intermetallic Mo3Al (Pm-3n, no. 223), Cr3Si-type crystal, [100] tensile test, cell otherwise free to relax by r2SCAN (remark: past the first instability in r2SCAN) → shortest interatomic distance d(Mo–Mo) at the highest stress for pairs that were neighbours before straining 2.31 Å, max. Mo-Mo interatomic distance at max. stress (zero-strain neighbor list) 3.15 Å, shortest interatomic distance d(Mo–Al) at the highest stress for pairs that were neighbours before straining 2.66 Å, maximum Mo–Al bond length at peak stress (bonds as defined in the unstrained crystal) 3.36 Å
alpha-quartz SiO2 (P3221, no. 154), S_O–B_Si pair, most favourable atomic arrangement for each defect charge by DD-r2SCAN (remark: not checked against measurements) → V_rel (q = 0) 14.0 Å3
β-Si3N4(0001) covered with NH2 (6.0 nm⁻²) and NH (6.0 nm⁻²), band of the antisymmetric Si-N stretch of NH bonded to two Si (the higher in wavenumber of 2 such; one mode per cell) at the reacting site after the step N-H* + Si(nPr)Cl3 → N-Si(nPr)Cl2* + HCl, supercell cross-section 1.5 nm² by rev-vdW-DF2 (remark: the product may have lower forms) → average length of the stretching bonds 1.711 Å
CdCl2 on ZrSe2 (antiparallel heterobilayer, AbC BaC stacking), site order bottom to top, uppercase = anion, coherently strained layers by HSE06 on r2SCAN+rVV10 geometries (remark: not checked against measurements) → computed energy gap 1.2 eV
Al7BN8 (Cm, no. 8), Mn_Al center, ordered alloy, Wyckoff position 4b, coordinated by 4 N at an average distance of 1.90 Å by r2SCAN → d_min(Mn–N), q = +3 1.70 Å, manganese displacement from the lattice site in the +3 charge state 0.12 Å, d_min(Mn–N), q = +2 1.73 Å, manganese displacement from the lattice site in the +2 charge state 0.14 Å, d_min(Mn–N), q = +1 1.79 Å, manganese displacement from the lattice site in the +1 charge state 0.12 Å
amorphous InGaZnO4 with 6.9 OH/nm², band of the antisymmetric Zn-O stretch of O bonded to two Zn and Zr (one mode per cell) at the reacting site before the step O-ZrCl3* + H2O → O-ZrCl2(OH)* + HCl (earlier: ZrCl4 binds at O-H and loses Cl as HCl), supercell cross-section 1.2 nm² by rev-vdW-DF2 (remark: such values missed their lab check in r2SCAN+rVV10; one small patch, and a learned potential made the glass; other bonds also changed, which the equation doesn't show; less sure, as it couples to atoms that were held) → ν̃_harm 437 1/cm
Al_5 cluster on the clean RuO2(110) surface, without surface reaction by PBEsol (remark: the same calculation in r2SCAN+rVV10 missed its lab check; a larger cell may hold a lower, longer shape; rests on an intact structure that is metastable against reacting with the surface; the slab's magnetism may be an artefact; the flat form isn't level) → heaped or upright minus flat-lying energy difference 0.51 eV
one H2O molecule on free-standing monolayer h-BN with a four-atom pore (one N and its three nearest neighbours) whose 6 edge atoms are each terminated by one H, permeation TS by r2SCAN+rVV10 → adsorbate harmonic frequency with the sheet frozen (7th highest mode) 348 1/cm, adsorbate harmonic frequency with the sheet frozen (8th highest mode) 280 1/cm, imaginary frequency along the path in the rigid-sheet approximation 104 1/cm
gaseous SbEt3, name: triethylantimony by binary-encounter-Bethe (BEB) theory on G0W0 levels//ωB97X-D3(BJ) (remark: not checked against measurements) → total electron ionization cross section at 70 eV 23.8 Å², total electron ionization cross section at 100 eV 22.6 Å², total electron ionization cross section at 200 eV 17.3 Å², total electron ionization cross section at 500 eV 9.88 Å², total electron ionization cross section at 1000 eV 5.92 Å²
Ir(111)/Pca2_1-Hf0.5Zr0.5O2(111)/Ir(111) junction in short circuit, 6 cation planes thick, ordered alloy, fcc Ir strained to fit the film, abrupt single-domain model, polarization counted from cubic fluorite, with 1/2 N added for each outermost cation at its top interface by LDA on r2SCAN+rVV10 geometries (remark: not checked against measurements; such voltages were far off in lab checks, mostly with the wrong sign) → built-in voltage Vbi (top minus bottom electron barrier, D = 0) 0.34 V
amorphous phase of In-Ga-Zn-O with 2:1:3 cation stoichiometry, O atom (bonded to 1 Ga and 3 Zn; 3.93 Å from the defect) at interstitial H (charge +1; as a hydroxyl; nearest metals Zn at 2.6 Å, Ga at 2.8 Å, In at 2.8 Å, In at 2.8 Å and Ga at 2.9 Å) by HSE06 on r2SCAN geometries (remark: such values missed their lab check; a learned potential made the glass; includes a lasting rearrangement of the glass) → ¹⁷O QCC (C_Q) 2.56 MHz
2H-AlN, Zr_Al–Sc_Al pair, charge 0, spin 1/2, about C1 symmetry, nucleus: Al with 4 N at 1.88 to 1.89 Å, 5.31 Å from the atom with the most spin by HSE06 (remark: the isotropic part lacks core polarization) → isotropic ²⁷Al HFCC 14.9 MHz, axial part b of the aluminum-27 hyperfine interaction (A∥ = A_iso + 2b) 0.72 MHz
clean Ir(111), band of the bend of IrH bonded to 9 Ir (the lower in wavenumber of 2 such; 3 modes per cell) at the reacting site after the step H2 → H* + H* (H2 dissociates at a bond to H), supercell cross-section 1.0 nm² by r2SCAN+rVV10 (remark: not checked against measurements; the product may have lower forms) → infrared intensity I⊥ (per cell, field perpendicular to the surface plane) 0.0 km/mol
Ga dangling bond (backed by three N) with added SH near the interface of HfO2 on GaN(0001), 0.7 Å inside GaN from interface 1, HfO2/GaN on the (0001) Ga face by HISS (remark: one site in one model; a metastable level in HSE06; a lower structure may be missing; the passivant also bonds to other atoms; its depth differs with its charge; the same calculation in HSE06 missed its lab check) → thermodynamic charge transition level ε(+2/+1) referenced to the GaN valence band maximum 2.06 eV, thermodynamic charge transition level ε(+1/0) referenced to the GaN valence band maximum 0.62 eV
amorphous indium-gallium oxide (1:5 In:Ga), O atom (bonded to 3 Ga; 3.46 Å from the defect) at interstitial H (charge +1; as a hydroxyl; nearest metals Ga at 2.4 Å, Ga at 2.5 Å, Ga at 2.6 Å, Ga at 3.0 Å and Ga at 3.4 Å) by HSE06 on r2SCAN geometries (remark: such values missed their lab check; a learned potential made the glass) → ¹⁷O QCC (C_Q) 5.82 MHz
amorphous phase of In-Ga-Zn-O with 1:2:1 cation stoichiometry, O atom (bonded to 1 In, 2 Ga and 1 Zn; 2.92 Å from the defect) at an O vacancy holding two H (charge +2; as one H on metal and a hydroxyl; the missing O was bonded to 1 In, 1 Ga and 1 Zn; nearest metals Zn at 1.9 Å, Ga at 2.1 Å, In at 2.9 Å, Ga at 3.3 Å and Ga at 3.3 Å) by r2SCAN (remark: such values missed their lab check; a learned potential made the glass; the sign means little, as η is near 1) → ¹⁷O QCC (C_Q) -2.56 MHz, electric field gradient asymmetry parameter 0.99